Computed values

## amorphous InGaZnO4, O atom (bonded to 2 Ga and 1 Zn; 2.97 Å from the defect) at an O vacancy holding two H (charge +2; as one H on metal and a hydroxyl; the missing O was bonded to 2 In, 1 Ga and 1 Zn; nearest metals In at 2.0 Å, Zn at 2.1 Å, Ga at 2.3 Å, In at 2.8 Å and Zn at 3.2 Å)
LAK on r²SCAN geometries results
remark: such values missed their lab check; a learned potential made the glass
quadrupole coupling C_Q of ¹⁷O: 3.79 MHz

## single-layer MoS2 nanosheet, one impact of a neutral 25 eV He atom, incidence ⊥ surface, two top-layer S atoms 1.44 and 1.89 Å off the incident axis, slab T = 0 K, depth from the top host atom (+ below, − above)
r²SCAN molecular dynamics results
remark: one trajectory, not a mean
distance from the projectile to its nearest atom (at 0.4 fs): 2.94 Å
distance from the projectile to its nearest atom (at 2.3 fs): 2.40 Å
distance from the projectile to its nearest atom (at 4.1 fs): 1.92 Å
distance from the projectile to its nearest atom (at 6.1 fs): 1.59 Å
distance from the projectile to its nearest atom (at 7.3 fs): 1.52 Å
distance from the projectile to its nearest atom (at 8.2 fs): 1.54 Å

## freestanding (001)-oriented tetragonal ZrO2 (P42/nmc) thin film with a thickness of 6 cation layers, indices based on a 3.6 × 3.6 × 5.2 Å unit cell, +3% in-plane biaxial strain, no adsorbates, symmetry imposed
one-shot HSE06 on r²SCAN+rVV10 orbitals and geometries results
remark: not checked against measurements; keeps its phase only while its symmetry is held; the k-mesh can miss a band edge
ionisation energy (mean of both faces): 7.98 eV
electron affinity (mean of both faces): 3.14 eV
calculated band gap (counting any surface states): 4.84 eV

## oxidation of the germanium model compound Ge(GeH3)3–GeH3 at its Ge–Ge bond by the HO2⁻ anion in water, multistep oxidation in 1 M etchant with 3 extra explicit solvent waters
ωB97M-V/C-PCM//B3LYP-D4 results
remark: this method missed its lab check; no saddle was found, so a constrained structure stands in for it
Gibbs energy of the first transition state relative to the separated reactants (Ge-O forms and Ge-Ge breaks, 25 °C): 56.2 kJ/mol

## H_i at the θ-CuAl2 (101)[010] STGB, 1.08 solute atoms/nm²
r2SCAN meta-GGA results
remark: not checked against measurements; a lower structure of the clean boundary exists
segregation energy from the same sort of site in bulk CuAl2 (negative if bound) (most stable site): -0.14 eV

## defective α-AlF3(01-12) surface with one AlF3 added as an ad-unit, reaction Al(C2H5)3* → Al(C2H5)3(g) at the added Al atom (originally bonded to 5 F), 1.92 nm² supercell
RPBE//r²SCAN+rVV10 results
remark: not checked against measurements; a state may be metastable
desorption energy of the etch product: 0.38 eV

## the aqueous cleavage of the Ga-O bond of [Ga(OH)3-OSi(OH)3]⁻ (a cluster model of a silicate of Ga) by H2O2 (keeping its O-O bond), 3 further explicit waters, etchant at 1 mol/L, a path on which the metal first binds the new group
r²SCAN-D4/SMD//B3LYP-D4 results
remark: this method missed its lab check; includes the metal's uptake of water; the metal may hold too few waters; forms with a further bridge, which can be much lower, were left out
Gibbs energy of the product complex relative to the separated reactants (25 °C): 4.2 kJ/mol

## 2H-MoSe2 (P63/mmc) containing 2.0×10²¹ cm⁻³ substitutional As_Se defects (6.25% of Se sites), neutral dopants periodically arranged in the layered bulk, cell fixed to the undoped r2SCAN+rVV10 one, spin-orbit interaction omitted
HSE06 on r²SCAN+rVV10 geometries results
remark: not checked against measurements
number of free holes per dopant: 1
calculated band gap of the undoped host: 1.388 eV

## a-In–Ga–Zn–O with cation ratio In:Ga:Zn = 2:2:1, O atom (bonded to 1 In, 1 Ga and 1 Zn; 3.89 Å from the defect) at interstitial H (charge +1; as a hydroxyl; nearest metals Zn at 2.3 Å, Zn at 2.5 Å, In at 2.7 Å, Ga at 2.9 Å and Ga at 3.0 Å)
r2SCAN meta-GGA results
remark: such values missed their lab check; a learned potential made the glass; includes a lasting rearrangement of the glass
quadrupole coupling C_Q of ¹⁷O: 3.84 MHz
field-gradient asymmetry η: 0.54

## amorphous oxide of In and Zn in the atomic ratio 1:1, O atom (bonded to 2 In and 2 Zn; to 1 In and 2 Zn without the defect; 2.62 Å from the defect) at interstitial H (charge -1; as H on metal; nearest metals In at 1.8 Å, Zn at 2.3 Å, Zn at 2.6 Å, Zn at 2.7 Å and In at 3.2 Å)
r2SCAN meta-GGA results
remark: not checked against measurements; a learned potential made the glass; usually not the lowest form at this charge; without the cell's charged background, about 0.2 eV higher per unit of positive charge; with the core hole its sign may differ
initial-state O 1s binding-energy shift (relative to its element's mean in the defect-free film): -0.11 eV
initial-state O 1s binding-energy shift (relative to the same atom without the defect): 0.25 eV

## Cl⁻ production by DEA to gas-phase MoCl2Br3 with MoClBr3 as the neutral fragment
B2GP-PLYP-D3(BJ)//ωB97X-D3(BJ) results
remark: not checked against measurements
thermochemical threshold energy at 0 K: -1.47 eV

## the (11-24) twin boundary in WC-type WC
PBEsol + Landauer transport results
remark: the same calculation in r2SCAN missed its lab check on pure metals' clean boundaries; a lower structure may exist
specific resistance: 7.44 fΩ m²
mean electron reflection probability: 67.6 %
Landauer conductance per area: 0.09092 ×10¹⁵ S/m²

## Cu in Fm-3m, cleavage through a sheet of Li on Cu sites in the (111) plane, 4.52 Li per nm² or 1 per 4 primitive cells of the plane, neutral cell, cut between atomic planes 2.06 Å apart
r²SCAN+rVV10 on r²SCAN geometries results
remark: not checked against measurements
relaxed work of separation (both faces together): 3.36 J/m²

## molybdenum (Mo) in #229, freestanding 1.18-nm-thick (111)-oriented thin film, 13 monolayers, 300 K, transport along [1-21]
PBEsol on rescaled r²SCAN geometries results
remark: not checked against measurements
ballistic conductance per width: 7.68 G₀/nm
ballistic conductance per cross-sectional area: 0.507 ×10¹⁵ S/m²
ratio to the bulk's ballistic conductance per area: 0.396
ratio to the bulk's conductivity (at the same constant relaxation time): 0.146

## clean (001) surface of GaAs in the β2(2×4) structure, neutral In atom on Ga's site, 2.55 nm² supercell
rev-vdW-DF2//r²SCAN+rVV10 results
remark: r2SCAN+rVV10 missed its lab check
segregation energy from the sixth atomic layer to the second atomic layer (a fourfold site) (negative if favourable): -0.16 eV
segregation energy from the sixth atomic layer to the second atomic layer (a threefold site) (negative if favourable): -0.13 eV
segregation energy from the sixth atomic layer to the fourth atomic layer (negative if favourable): -0.15 eV

## intermediate in the gas-phase ligand-exchange reaction NbCl5 + Al(CH3)3 → Nb(CH3)Cl4 + Al(CH3)2Cl, spin multiplicity 1, containing both the breaking and the forming bonds
PBE0-D3(BJ)//ωB97X-D3(BJ) results
remark: not checked against measurements
enthalpy at 298 K relative to the separated reactants: -81.2 kJ/mol

## amorphous HfO2 with 6.7 OH per nm², reaction O-H* + Ru(EtCp)2 → O-Ru(EtCp)* + EtCpH (Ru(EtCp)2 = bis(ethylcyclopentadienyl)ruthenium), 1.19 nm² cell
optB88-vdW//r²SCAN+rVV10 results
remark: r2SCAN+rVV10 missed its lab check on barriers; crowded by its periodic images; one patch of a glass that a learned potential made
activation barrier (from the adsorbed state): 1.95 eV

## NMe3 adsorbed on amorphous SiO2 with 2.1 OSiMe3 and 2.1 OH per nm², 0.69 intact molecules per nm²
HSE06-D3//r²SCAN+rVV10 results
remark: not checked against measurements; one small patch, and a learned potential made the glass; the surface is metastable, as it has a lower form
adsorption energy (negative if bound): -0.43 eV

## the gas-phase dissociation RuBr4⁺ → RuBr3⁺ + Br
ωB97M-V//ωB97X-D3(BJ) results
remark: not checked against measurements; a ground state's spin is unsure
dissociation energy at 0 K: 1.90 eV

## HCl adsorbed on AlN(10-10), with one OH on each top Al and one H on each top N, coverage 1.08 per nm², reacted: split into Cl (unbound) and H (on O), 1 Cl-H bond opened
rev-vdW-DF2//r²SCAN+rVV10 results
remark: not checked against measurements; the surface is metastable, as it has a lower form
reactive adsorption energy from the gas (negative if exothermic): -0.71 eV

## gas-phase reaction Al(N(CH3)2)Cl2 → Al(N(CH3)2)Cl + Cl
rev-vdW-DF2//PBE0-D3(BJ) results
remark: not checked against measurements
reaction enthalpy at 298 K: 474.6 kJ/mol

## gas-phase reaction e + HfF4 → HfF3 + F⁺ + 2e
B2GP-PLYP-D3(BJ)//ωB97X-D3(BJ) results
remark: not checked against measurements
thermochemical threshold energy at 0 K: 24.29 eV

## surface reaction SiH3CH3_ads → SiH2CH3_ads + H_ads on CoSi(100), Co/Si termination
harmonic transition-state theory on rev-vdW-DF2 results
remark: this method missed its lab check on barriers; it probably has a faster way to split
log10 of the forward rate constant in s⁻¹ (200 °C): 11.6
log10 of the forward rate constant in s⁻¹ (300 °C): 11.9
log10 of the forward rate constant in s⁻¹ (400 °C): 12.1
log10 of the backward rate constant in s⁻¹ (300 °C, per site at unit coverages): 9.3
log10 of the reaction probability per collision from the gas (300 °C): 0.0

## He + Ga system (two neutral atoms in free space), lowest-energy state found, zero impact parameter, as a function of c.m. collision energy
scalar-relativistic LDA results
remark: not checked against measurements
distance of closest approach (at 1000 eV): 0.2272 Å
distance of closest approach (at 3000 eV): 0.128 Å